## SrCo2In2 [I4/mmm]
BEEF-vdW results
remark: without LO-TO splitting
highest phonon wavenumber at q = 0 (without LO–TO splitting): 271 cm-1

## ordered Zr0.5Hf0.5N [#59]
HSE06 results
electronic DOS in a window of about ±0.2 eV centered on the Fermi energy: 0.255 states/eV per atom

## ScRu2P2 [#139]
r²SCAN results
resistivity ρ at 300 K: 20.8 μΩ-cm

## Ga4AlN4As [#119], under 10 GPa
HSE12 results
volume per atom: 12.2 A^3/atom

## TaVCSe2 [P3m1], on the lattice of TaNbCSe2
r²SCAN+D3(BJ) results
electronic DOS in a window of about ±0.2 eV centered on the Fermi energy: 0.270 states/eV per atom

## ordered SnSe0.75Te0.25 [#166], (0001) plane strained biaxially by +1.5%
GAM results
remark: without LO-TO splitting
highest phonon wavenumber at q = 0 (without LO–TO splitting): 130 cm-1

## KICl2 [R-3m]
LDA results
Debye temperature from elastic constants: 151.4 K

## SrZrSi2O7 [#5], (001) plane strained biaxially by +2%
r²SCAN results
strain energy per atom: 6.684 meV per atom
⟨σ∥⟩ (tension positive): 4.146 GPa

## InLa2 [#63]
PBEsol results
volume per atom: 31.5 A^3/atom

## In2Al5As6Sb [R3m], -2.25% biaxial strain in the (0001) plane
MACE-MPA-0+D3(BJ) (machine-learned potential) results
volume per atom: 24.2 A^3/atom

## InAl3BSb5 [R3m]
r²SCAN+SOC results
remark: doubtful: it includes the strain energy of another functional's geometry
formation energy: 0.00 eV atom⁻¹

## Zr2PdAl3 [#166], uniaxial strain ∥ [1-100]: +1.5%
HSE06 results
electronic DOS in a window of about ±0.2 eV centered on the Fermi energy: 0.583 states/eV per atom
strain energy per atom: 2.520 meV per atom
tension-positive uniaxial stress: 3.192 GPa

## Ga2AlP2As [#164], under 6 GPa
PBEsol results
volume change: -5.442 %

## Ca6S5Se [#12], uniaxial strain ∥ [100]: -2%
MACE-MPA-0 (machine-learned potential) results
strain energy per atom: 2.591 meV per atom
tension-positive uniaxial stress: -1.724 GPa

## Sc2PSb [P4/mmm]
r²SCAN results
electronic DOS in a window of about ±0.2 eV centered on the Fermi energy: 0.105 states/eV per atom

## NiGa2Se4 [P-42m]
SCAN+rVV10 results
magnetization M: 0.29 Bohr magnetons per atom